Calculations on Sn<sub>2</sub>AsF [Pmn2<sub>1</sub>] with rev-vdW-DF2 yield an average electron effective mass of 0.19 m_0.
Calculations on TiVS<sub>4</sub> [P-3m1] with PBE+D3(BJ) yield a mass density of 3.706 g cm⁻³, an average distance from each atom to its closest neighbor of 2.374 Å, a unit-cell edge length a of 3.261 Å, a c of 11.05 Å and a V-site bond length averaged over the 6 nearest neighbours of 2.360 Å.